DFT results

Within TASK, Mn3B7O13Br in F-43c (spins parallel) is found to have a maximum atom-resolved spin moment of 4.644 μB.